{"formula": "m-ZrO2", "case": "O-site C adjacent to O-site N, charge +2, spin 1/2, on the O site with 3 Zr at a mean 2.09 Å and the O site with 3 Zr at a mean 2.09 Å, about C1 symmetry, nucleus: O with 4 Zr at 2.13 to 2.29 Å, 2.61 Å from the atom with the most spin", "xc": "HSE", "smallest-magnitude principal value of the ¹⁷O hyperfine tensor [MHz]": -8.98, "intermediate-magnitude principal value of the ¹⁷O hyperfine tensor [MHz]": -9.05, "¹⁷O principal hyperfine coupling constant (largest in magnitude) [MHz]": -16.4, "core spin-polarisation contribution to A_iso(¹⁷O) [MHz]": 1.58}
{"formula": "sapphire (Al2O3)", "case": "O-site Cl adjacent to Al-site Y, charge 0, spin 1/2, about C1 symmetry, nucleus: O with 4 Al at 1.86 to 1.99 Å, 3.13 Å from the atom with the most spin", "xc": "HSE", "remark": "this charge is never the stable one", "smallest-magnitude principal value of the ¹⁷O hyperfine tensor [MHz]": -46.6, "intermediate-magnitude principal value of the ¹⁷O hyperfine tensor [MHz]": -46.9, "¹⁷O principal hyperfine coupling constant (largest in magnitude) [MHz]": -53.5, "core spin-polarisation contribution to A_iso(¹⁷O) [MHz]": 0.73}
{"formula": "monoclinic HfO2", "sg": "P21/c", "case": "O-site S adjacent to a Hf vacancy, charge -1, spin 1/2, on the O site with 3 Hf at a mean 2.08 Å, about C1 symmetry, nucleus: O with 3 Hf at 2.05 to 2.10 Å, 2.76 Å from the atom with the most spin", "xc": "HSE", "remark": "this charge is never the stable one", "smallest-magnitude principal value of the ¹⁷O hyperfine tensor [MHz]": -5.01, "intermediate-magnitude principal value of the ¹⁷O hyperfine tensor [MHz]": -5.08, "¹⁷O principal hyperfine coupling constant (largest in magnitude) [MHz]": -10.8, "core spin-polarisation contribution to A_iso(¹⁷O) [MHz]": 1.26}
{"formula": "ordered Hf0.5Zr0.5O2", "sg": "Pc", "case": "O-site F adjacent to Hf-site W, polar orthorhombic phase, Hf and Zr in alternate (001) planes, charge 0, spin 3/2, on the O site with 2 Hf and 1 Zr at a mean 2.11 Å, about C1 symmetry, nucleus: O with 1 Hf at 2.04 Å and 2 Zr at 2.04 to 2.15 Å, 2.8 Å from the atom with the most spin", "xc": "HSE", "smallest-magnitude principal value of the ¹⁷O hyperfine tensor [MHz]": -9.12, "intermediate-magnitude principal value of the ¹⁷O hyperfine tensor [MHz]": -9.21, "¹⁷O principal hyperfine coupling constant (largest in magnitude) [MHz]": -12.4, "core spin-polarisation contribution to A_iso(¹⁷O) [MHz]": 0.54}